DFT results

monoclinic HfO2, Zr_Hf, net spin 0 μB at charge 0 and 1 μB at charge -1 | HISS (remark: such barriers missed their lab check, and real ones can be far lower) | ΔEb for electron capture, q = 0 (classical, from potential energy curves along the configuration coordinate): 0.10 eV